Computed values

O migration toward the Si-terminated (110) face of Mo₃Si from below, O overlayer of areal density 10.3 nm⁻² (7 atoms per cell), most weakly held atom rising from its optimal site 2.15 to 4.3 Å beneath the surface to its optimal site no more than 2.15 Å beneath it, remainder left adsorbed by BEEF-vdW on rescaled rev-vdW-DF2 geometries (remark: not checked against measurements; not the effective barrier, as the route passes a lower minimum that would trap the atom) -> energy of the saddle point relative to the starting site, without zero-point energy 0.30 eV